[PW6B95-D3(BJ)//ωB97X-D3(BJ)] gas-phase ligand exchange Rh(C2H4)2(acac) + AlH3 → RhH(C2H4)2 + AlH2(acac), acac: acetylacetonate (remark: not checked against measurements): enthalpy change of the reaction at 298 K = -129.4 kJ mol⁻¹
[PBE0-D3(BJ)//ωB97X-D3(BJ)] ligand redistribution SiH3N(CH3)2(g) + SiH2Cl2(g) → SiH3Cl(g) + SiH2ClN(CH3)2(g) (remark: not checked against measurements): enthalpy change of the reaction at 298 K = -19.9 kJ mol⁻¹
[ωB97M-V//PBE0-D3(BJ)] gas-phase reaction Si(CH3)3(OCH(CH2N(CH3)2)(CH3)) → Si(CH3)3(OCH(CH2NCH3)(CH3)) + CH3 (remark: not checked against measurements): reaction enthalpy ΔrH at T = 298 K = 323.8 kJ mol⁻¹
[CCSD(T)//PBE0-D3(BJ)] gas-phase reaction SiMe3(OEt) → SiMe3(OH) + C2H4 (remark: not checked against measurements): reaction enthalpy ΔHr at T = 298 K = 52.2 kJ mol⁻¹
[optB88-vdW//PBE0-D3(BJ)] gas-phase reaction AlHF2 → AlF2 + H (remark: not checked against measurements): reaction enthalpy ΔrH at T = 298 K = 346.8 kJ mol⁻¹
[CCSD(T)//PBE0-D3(BJ)] gas-phase reaction Ta(iPr)F4 → TaHF4 + propene (remark: not checked against measurements): reaction enthalpy ΔHr at T = 298 K = 126.9 kJ mol⁻¹
[PBE0-D3(BJ)] gas-phase reaction Si(OMe)4 + H2O → Si(OH)(OMe)3 + MeOH (remark: not checked against measurements): reaction enthalpy ΔHr at T = 298 K = 2.4 kJ mol⁻¹, reaction entropy ΔSr (298 K, 1 bar) = 26 J/(mol K)
[CCSD(T)//ωB97X-D3(BJ)] SiH2Cl2 + H2O2 → SiH2ClOOH + HCl (gas-phase protonolysis): enthalpy change of the reaction at 298 K = -3.3 kJ mol⁻¹
[CCSD(T)//ωB97X-D3(BJ)] gas-phase reaction CH3CH2SH + Si(OH)3(Si(OH)3) → SiH(OH)3 + Si(OH)3(SCH2CH3), second reactant: a molecular model of an oxygen vacancy, which is an Si-Si bond; surface modeled: silica (remark: not checked against measurements): enthalpy change of the reaction at 298 K = -82.6 kJ mol⁻¹
[r2SCAN-D4//PBE0-D3(BJ)] gas-phase reaction CHCCHCHCHO → CHCCHCHCO + H: reaction enthalpy ΔrH at T = 298 K = 317.2 kJ mol⁻¹
[CCSD(T)//ωB97X-D3(BJ)] ligand redistribution SiHCl3(g) + Al(C2H5)3(g) → SiCl3CH2CH3(g) + AlH(C2H5)2(g) (remark: not checked against measurements): enthalpy change of the reaction at 298 K = -27.1 kJ mol⁻¹
[PBE0-D3(BJ)] gas-phase reaction Al(C2H5)2(MeCp) → Al(C2H5)(MeCp)(CH2) + CH3 (remark: not checked against measurements): reaction enthalpy ΔrH at T = 298 K = 338.6 kJ mol⁻¹, reaction entropy ΔS at T = 298 K and p = 1 bar = 170 J/(mol K)
[ωB97M-V//PBE0-D3(BJ)] the gas-phase reaction Al(dmap)I2 → Al(dmap)I + I, dmap: 1-dimethylamino-2-propoxide (remark: not checked against measurements): reaction enthalpy ΔrH at T = 298 K = 367.6 kJ mol⁻¹
[r2SCAN-D4//ωB97X-D3(BJ)] the gas-phase protolysis Pt(CH3)2(CO)2 + HCl → Pt(CH3)Cl(CO)2 + CH4 (remark: the same calculation in ωB97M-V missed its lab check on transition metals' reaction enthalpies): enthalpy change of the reaction at 298 K = -105.7 kJ mol⁻¹
[ωB97M(2)//PBE0-D3(BJ)] gas-phase reaction PhEt → cyclo[C(CHCH3)CHCHCHCHCH] + H, PhEt: ethylbenzene (remark: not checked against measurements): reaction enthalpy ΔrH at T = 298 K = 370.4 kJ mol⁻¹
[ωB97M-V//PBE0-D3(BJ)] gas-phase reaction SiCl(CH3)3 → Si(CH2)(CH3)2 + HCl (remark: not checked against measurements): reaction enthalpy ΔrH at T = 298 K = 327.1 kJ mol⁻¹